Computed values

Calculations on the (11-20) facet of AlHf2C MAX phase (8.1 Å thick) with HSEsol yield a theoretical band gap of 0.00 eV.